Simulation summary

crystal  space group  functional  shear modulus [GPa]  Young's modulus [GPa]
Ta5W5Mo2  P4/mmm  DFT (r2SCAN)  95  253
maslovite (BiPtTe)  -  r2SCAN+rVV10  38  102
Ag₁₆In₁₅RuTe₂₄Se₈  P1  r2SCAN+rVV10  13  35
YZn5  P6/mmm  DFT (r2SCAN)  58  144
BaNb₅O₈  P4/m  DFT (r2SCAN)  93  239
ordered Hf₀.₂₅Ti₀.₇₅O₂  P-1  r2SCAN+rVV10  87  224
Ba2MnGe2O7  P-421m  r2SCAN+U  32  84
Sr₃Ti₃O₈  P4/mmm  DFT (r2SCAN)  90  224
GeSiS3  P21/c  r2SCAN+rVV10  14  34
BaGe₂P₂  P4₂mc  DFT (r2SCAN)  35  86
Zr₂ZnAl₃  R-3m  DFT (r2SCAN)  102  239
Al₄GeO₈  C2/m  DFT (r2SCAN)  109  276